First-principles data

formula; space group; system; functional; remark; result
TaRuGe (tantalum ruthenium germanide); P-6m2; -; HSE06 hybrid DFT; -; "density of electronic states g(E) within roughly 0.2 eV on either side of the Fermi level 0.334 states/eV per atom; mean Fermi velocity ⟨v_F⟩ 8.442 10⁵ m/s"
CoCu3; C2/m; -; DFT (PBEsol); -; "density of electronic states g(E) within roughly 0.2 eV on either side of the Fermi level 0.843 states/eV per atom; mean Fermi velocity ⟨v_F⟩ 2.951 10⁵ m/s; spin polarization near the Fermi level -57.18 %; G_VRH 70.72 GPa; polycrystalline Young's modulus (Hill) 187.9 GPa; largest local magnetic moment (spin contribution) 1.418 μB"
Ca2Pd6Si (calcium palladium silicide); R-3m; (0001) face, d_slab = 5.0 Å; HISS; -; density of electronic states g(E) within roughly 0.2 eV on either side of the Fermi level 0.209 states/eV per atom
CoPt2Ni; R-3m; -; vdW-DF-cx; -; "density of electronic states g(E) within roughly 0.2 eV on either side of the Fermi level 1.175 states/eV per atom; mean Fermi velocity ⟨v_F⟩ 3.457 10⁵ m/s; spin polarization near the Fermi level -63.54 %; largest local magnetic moment (spin contribution) 1.885 μB"
LaYGeSe; R3m; -; HSE06 hybrid DFT; -; density of electronic states g(E) within roughly 0.2 eV on either side of the Fermi level 0.129 states/eV per atom
TiMnSb; P4/nmm; -; GAM; -; "density of electronic states g(E) within roughly 0.2 eV on either side of the Fermi level 0.603 states/eV per atom; G_VRH 42.92 GPa; polycrystalline Young's modulus (Hill) 111.1 GPa; elastic constant C11 175.7 GPa; elastic constant C12 53.79 GPa; elastic constant C13 46.13 GPa"
AlNbC2 (aluminum niobium carbide); R-3m; (11-20) face, d_slab = 9.3 Å; DFT (PBEsol); -; density of electronic states g(E) within roughly 0.2 eV on either side of the Fermi level 0.331 states/eV per atom
(11-20) intermetallic Ca4PdAu2Ag surface; R-3m; d_slab = 12.6 Å; optPBE-vdW; -; density of electronic states g(E) within roughly 0.2 eV on either side of the Fermi level 0.662 states/eV per atom
Zr2O; P-3m1; (11-20) surface, 6.5 Å film; DFT (PBEsol); -; density of electronic states g(E) within roughly 0.2 eV on either side of the Fermi level 0.816 states/eV per atom
MgTm; Pm-3m; (110) surface, 5.4 Å film; DFT-LDA; -; "density of electronic states g(E) within roughly 0.2 eV on either side of the Fermi level 8.671 states/eV per atom; spin polarization near the Fermi level -91.88 %; largest local magnetic moment (spin contribution) 1.160 μB"
intermetallic Zr3Ir2PdAl3; -; (10-10) thin film, film thickness ~12 Å, plane indexed on the ordered lattice; optPBE-vdW; -; density of electronic states g(E) within roughly 0.2 eV on either side of the Fermi level 0.690 states/eV per atom
intermetallic VIrGa; -; (10-10) thin film, ca. 12 Å thick, in the ordered crystal's own setting, outermost Ga sites occupied by In; DFT-LDA; -; density of electronic states g(E) within roughly 0.2 eV on either side of the Fermi level 0.855 states/eV per atom
(100) intermetallic Zr2Co2Al surface; P4/mbm; d_slab = 6.9 Å; DFT (PBEsol); -; density of electronic states g(E) within roughly 0.2 eV on either side of the Fermi level 0.822 states/eV per atom
Mg2CuNiGe2; -; (010) film, about 12 Å thick ({001} on the underlying tetragonal axes), with In for the outermost Mg; r2SCAN meta-GGA; doubtful; density of electronic states g(E) within roughly 0.2 eV on either side of the Fermi level 0.538 states/eV per atom
Mg4CuZn; I422; (100) surface, 9.8 Å film; HSE06 hybrid DFT; doubtful; density of electronic states g(E) within roughly 0.2 eV on either side of the Fermi level 0.420 states/eV per atom
SrFeRhAs2; I-4m2; (100) surface, 6.0 Å film; r2SCAN meta-GGA; -; "density of electronic states g(E) within roughly 0.2 eV on either side of the Fermi level 0.392 states/eV per atom; spin polarization near the Fermi level -2.91 %; largest local magnetic moment (spin contribution) 2.672 μB"